compound; symmetry; case; theory; remark; result
rhombohedral GST-124; #166; neutral missing Ge atom (v_Ge), vs. pure elements, 28 atoms/cell; PBEsol; doubtful; defect formation energy 0.63 eV
PbSO3; P21/m; -; PBEsol; -; shortest interatomic distance 1.543 Å